Calculated properties

NaV(SO4)2 (R-3) by r²SCAN+U → nearest-neighbour S–O distance 1.45 Å, nearest-neighbour V–O distance 2.01 Å, nearest-neighbour Na–O distance 2.79 Å
monoclinic Br6NiPu (#12) by r²SCAN+U+rVV10 → energy above the convex hull 61 meV/atom, ρ 5.47 g cm⁻³, spin-orbit-corrected formation energy per atom -1.186 eV atom⁻¹
rhombohedral C2N2TaZr3 (#166) by r²SCAN → CIE L* 79, CIELAB a* (+ red, − green) 11, b* (CIELAB color) 53, chroma (C*_ab) 54
orthorhombic AlAuGaNb (#47) by r²SCAN → Re ε_r at 633 nm wavelength 9.8, imaginary part of the dielectric function at 633 nm 17
hexagonal AgGeYb (#189) by r²SCAN → absolute local spin moment on Yb including SOC 0.24 Bohr magnetons, total spin mag. moment incl. SO coupling 0.30 μB per formula unit
triclinic Cl6CsFe2Li (#1) by r²SCAN+U+rVV10 → density of states effective mass for electrons 16 m_e, conduction-band effective DOS at room temperature 1.6e+21 cm^-3, spacing of the two lowest conduction bands in the spin channel of the CBM 0.02 eV, hole mass 13 m_e, hole DOS effective mass 7.8 m_e, VB effective density of states at room temperature 5.4e+20 cm^-3
monoclinic Al3Ca2Cu2 (#12) by r²SCAN → C44 67.0 GPa, C55 35.6 GPa, C66 35.6 GPa, C15 -2.1 GPa, C25 4.5 GPa, C35 15.6 GPa
La3YCo2 (C2/m) by r²SCAN → E_f 0.05 eV atom⁻¹